DFT results

With DFT-r2SCAN, we obtain for SnSbF₅ (Cc, No. 9) a calculated least direct gap of 4.39 eV and a calculated band gap with spin-orbit coupling of 4.05 eV.

With DFT-r2SCAN, we obtain for Hf4PdAg (P4/mmm) a states at the Fermi level of 0.60 per eV per atom.

With DFT-r2SCAN, we obtain for SrCoIrB₂ (I4̄m2, No. 119) a nearest neighbours (Co–B) of 2.04 Å, a nearest neighbours (Ir–B) of 2.04 Å and a nearest neighbours (Sr–B) of 3.25 Å.

Calculations on URuSb (P6̄2m, No. 189) with DFT-r2SCAN yield a volume of 21 Å³/atom.

With DFT-r2SCAN, we obtain for Y₃Ag₂Si₃ (Cmcm, No. 63) a mean Bader charge (Y) of 1.56 e, a mean Bader charge (Ag) of -0.63 e and a mean Bader charge (Si) of -1.14 e.

Calculations on Er₃CrS₆ (Pnnm, No. 58) with r2SCAN shifted to the HSE06 gap (remark: 4f levels left out) yield a calculated onset above band gap of 0.75 eV, an onset of direct absorption at 10 per μm of 2.74 eV, a direct absorption at 589 nm of 3.6 per μm and an efficiency of an ideal solar cell 0.5 μm thick by direct absorption of 14.5 %.

With DFT-r2SCAN, we obtain for WCrRuPt (Pmmm, No. 47) an interband ε2 (0.5 eV) of 48, an interband ε2 (0.75 eV) of 58, an interband ε2 (1 eV) of 64, an interband ε2 (1.25 eV) of 59, an interband ε2 (1.5 eV) of 56 and an interband ε2 (2 eV) of 37.

With DFT-r2SCAN, we obtain for Pd₄Cu₇Au (P3̄m1, No. 164) a mean Bader charge (Pd) of -0.27 e, a mean Bader charge (Cu) of 0.21 e and a mean Bader charge (Au) of -0.41 e.

With DFT-r2SCAN, we obtain for Sr₂RhNbO₆ (Fm3̄m, No. 225) an electrons per atom (filled shells, Rh 4d) of 7.2, a band centre from the valence band top (filled shells, Rh 4d) of -2.83 eV, an electrons per atom (filled shells, Nb 4d) of 2.7, a band centre from the valence band top (filled shells, Nb 4d) of -5.29 eV, an electrons per atom (filled shells, O 2p) of 5.0 and a band centre from the valence band top (filled shells, O 2p) of -3.94 eV.

With DFT-r2SCAN, we obtain for Y₅In₆ (Immm, No. 71) an absorption of a small sphere in water (400 to 700 nm) of 14 μm²/μm³ and an absorption of a small sphere in water (700 to 1350 nm) of 5.5 μm²/μm³.

Calculations on Pb₃ZrTi₂O₉ (Cm, No. 8) with r2SCAN shifted to the HSE06 gap yield an onset of direct absorption at 1 per μm of 4.15 eV, a calculated onset above band gap of 0.77 eV, an onset of direct absorption at 10 per μm of 4.60 eV, a direct absorption at 589 nm of 0.00 per μm and an efficiency of an ideal solar cell 0.5 μm thick by direct absorption of 0.0 %.

Calculations on CaSnIrO₆ (P3̄1c, No. 163) with DFT-r2SCAN yield a formation energy of -1.7 eV/atom.